GeSiO₄ (space group P2₁) by PBEsol -> formation energy -2.27 eV/atom